First-principles data

* BaBiBS4 in P-1, #2, In_B defect, 1 in 6: r²SCAN average of the 3 shortest interatomic distances from the doping site 2.447 Å, atomic volume change ΔΩ/Ω_0 1.219 %